| Formula | System | Functional | Remark | Lowest principal value of the static dielectric constant κ | Intermediate principal static dielectric constant | Largest principal static dielectric constant |
|---|---|---|---|---|---|---|
| PbTiO₃ crystallized in a perovskite lattice | (110) film at -2% biaxial strain, space group Pm, pseudocubic axes a ≤ b, single domain at 0 K and fixed strain | LDA | the same calculation in r2SCAN+rVV10 missed its lab check; the cell is polar, so this may be a frozen ferroelectric's response; one mode may be slightly unstable | 41.1 | 184 | 221 |
| perovskite-type SrZrO₃ co-doped on the O sublattice with 1 N and 1 F per 8 formula units | most stable configuration found, fully relaxed, P1 symmetry, pseudocubic a ≤ b ≤ c, clamped single-domain values at 0 K | LDA | the same calculation in r2SCAN+rVV10 missed its lab check; the cell is polar, so this may be a frozen ferroelectric's response | 29.3 | 31.7 | 32.7 |
| a (111) superlattice of rock-salt MgO and BeO | 4 and 2 cation planes in turn, stress-free, space group P21/m, pseudocubic axes a ≤ b ≤ c, single domain at 0 K and fixed strain | LDA | not checked against measurements; r2SCAN+rVV10 misses the rise in permittivity seen in real (Be,Mg)O films | 7.38 | 8.35 | 10.6 |
| (La, Na) co-doped Ruddlesden-Popper Sr₄Ti₃O₁₀ (2 La and 2 Na on Sr sites per 2 formula units) | lowest arrangement found, stress-free, space group Pc, the ideal Ruddlesden-Popper cell's axes a ≤ b, single domain at 0 K and fixed strain | LDA | the same calculation in r2SCAN+rVV10 missed its lab check; the Ruddlesden-Popper cell can't hold tilts that may lower it; the cell is polar, so this may be a frozen ferroelectric's response; its symmetry isn't settled | 20.6 | 79.4 | 100 |
| perovskite BaZrO₃ with 2 Sc substituting for Zr and 1 O vacancy per 8 formula units | most favourable arrangement found, vanishing stress tensor, Amm2, pseudocubic setting a ≤ b ≤ c, single domain at 0 K, mechanically clamped | PBEsol | the same calculation in r2SCAN+rVV10 missed its lab check; functionals disagree on whether it's polar; its symmetry isn't settled | 40.1 | 47.0 | 51.9 |
| NaCl-type SrO with 1 Be substituted for Sr per 16 formula units | zero-stress R3m structure, a_pc ≤ b_pc ≤ c_pc, single domain, fixed strain, T = 0 K | LDA | the same calculation in r2SCAN+rVV10 missed its lab check | 16.0 | 16.7 | 16.7 |
| SrTiO₃ in the perovskite structure with 6 Ca and 6 Zr substituting for Sr and Ti, respectively, per 8 f.u. | one SQS supercell relaxed to zero stress, P1 symmetry, a_pc ≤ b_pc ≤ c_pc, monodomain, fixed-strain response at T = 0 K | LDA | the same calculation in r2SCAN+rVV10 missed its lab check; the perovskite cell's tilts and polarity may come from its cation order; the cell is polar, so this may be a frozen ferroelectric's response; omits the quantum motion that keeps real SrTiO3 non-polar | 29.9 | 40.6 | 78.5 |